Simulation summary

hexagonal Zr(10$\bar{1}$1) on cubic SrS(100) by r²SCAN+rVV10 -> shortest interatomic distance across the interface 2.61 Å, interface dipole barrier 1.66 eV
HfO$_2$(001) (Pbca) on cubic SrO(100), coincidence cell 2 by r²SCAN+rVV10 -> W$_{sep}$ 1.53 J/m², shortest interatomic distance across the interface 2.16 Å, interface dipole barrier 3.18 eV